Computed values

formula	symmetry	system	theory	result
GaY2C	No. 166	-	r2SCAN+SOC	E_form -0.51 eV atom⁻¹
D022 Pt3Ta	-	-	DFT (PBEsol)	B0 295 GPa
Ga3NAs2	No. 25	-	DFT (LDA)	computed energy band gap 0.00 eV
MgSbSe2I	No. 12	+0.8% [100] uniaxial strain	DFT (PBEsol)	minimum optical phonon frequency ω_min at the Γ point (imaginary modes negative) 40.53 1/cm; average electronic part of the relative permittivity 9.754; polarization-averaged long-wavelength refractive index 3.123